compound	symmetry	system	theory	remark	result
bixbyite In2O3	Ia-3	N on O's site next to Ti on In's site, charge +3, C1 symmetry, local vibrational mode: the 2nd highest of 2 found about its light atoms, mainly a stretch of Ti-N	RPBE at r2SCAN's lattice	its lab check passed, but had no case like this; may lie within the host's longitudinal optical band	mode frequency (harmonic) 632 cm⁻¹
(0001) face of beta-Si₃N₄ carrying 6.0 NH₂ sites and 6.0 NH sites per nm²	-	band of the antisymmetric Mo-F stretch of F bonded to Mo (mixed with the motion of the slab's own bonds; 2 modes per cell) at the reacting site after the step N-H* + MoF6 → N-MoF5* + HF, simulation cell of 1.5 nm²	rev-vdW-DF2	such values missed their lab check in r2SCAN+rVV10; other bonds also changed, which the equation doesn't show; the product may have lower forms; less sure, as it couples to atoms that were held	intensity-weighted band center in the harmonic approximation 598 cm⁻¹
GaN(0001) covered by 3/4 ML OH + 1/4 ML H₂O at Ga atop sites	-	band of the O-H stretch of OH bonded to Ga (2 modes per cell), simulation cell of 1.0 nm²	rev-vdW-DF2	the slab has an unscreened polarization field	intensity-weighted band center in the harmonic approximation 3619 cm⁻¹
clean Mo(110) surface	-	band of the antisymmetric C-H stretch of CH3 bonded to Pt (2 modes per cell) at the reacting site after the step Pt(MeCp)Me3 → Pt(MeCp)Me2* + Me*, simulation cell of 1.1 nm²	r2SCAN+rVV10	such values missed their lab check in r2SCAN+rVV10; other bonds also changed, which the equation doesn't show; the product may have lower forms	intensity-weighted band center in the harmonic approximation 3098 cm⁻¹; anharmonicity-corrected wavenumber (Morse model) 2967 cm⁻¹; harmonic wavenumber after deuteration (H → D) 2295 cm⁻¹
amorphous InGaZnO₄ with a surface OH density of 6.9 nm⁻²	-	band of the Si-O stretch of OH bonded to Si (mixed with the Si-O stretch of O bonded to Ga and Si; one mode per cell) at the reacting site after the step O-Si(SiCl3)Cl2* + H2O → O-Si(SiCl3)Cl(OH)* + HCl (earlier: Si2Cl6 binds at O-H and loses Cl as HCl; SiCl3 = trichlorosilyl), simulation cell of 1.2 nm²	PBEsol	such values missed their lab check in r2SCAN+rVV10; one small patch, and a learned potential made the glass; another conformer than in r2SCAN+rVV10; the product may have lower forms	harmonic normal-mode frequency 923 cm⁻¹
OH-covered monoclinic HfO₂(1̄11) (2.3 terminal OH nm⁻², 2.3 bridging OH nm⁻²)	-	band of the O-H stretch of OH bonded to Hf (one mode per cell) at the reacting site before the step O-H* + MoOCl4 → O-MoOCl3* + HCl, simulation cell of 1.3 nm²	r2SCAN+rVV10	such values missed their lab check in r2SCAN+rVV10; other bonds also changed, which the equation doesn't show	harmonic normal-mode frequency 3809 cm⁻¹; anharmonicity-corrected wavenumber (Morse model) 3623 cm⁻¹; harmonic wavenumber after deuteration (H → D) 2772 cm⁻¹
wurtzite AlN	-	Si_Al–B_Al center, charge -1, C1 symmetry, local vibrational mode: the highest of 4, mainly a stretch of N-Si	RPBE at r2SCAN's lattice	-	mode frequency (harmonic) 958 cm⁻¹
cubic GaAs	-	Cu_Ga–B_Ga center, charge -2, Cs symmetry, local vibrational mode: the 2nd highest of 3	RPBE at r2SCAN's lattice	-	vibrational wavenumber in the harmonic approximation using a cell with 64 sites and a single k point 504 cm⁻¹